Computed values

Calculations on K<sub>3</sub>Ag<sub>2</sub>O<sub>4</sub> [Cmcm] with r²SCAN yield a net spin moment of 0.00 μB/atom.
With r2SCAN+rVV10, we obtain for Fr2Fe3S4 [Ibam] a net spin moment of 0.00 μB/atom.
Calculations on Tl<sub>2</sub>AgCuF<sub>8</sub> [P-1] with r²SCAN yield a net spin moment of 0.00 μB/atom.
Calculations on LuMn<sub>6</sub>Ge<sub>6</sub> [P6/mmm] with r²SCAN yield a net spin moment of 0.00 μB/atom.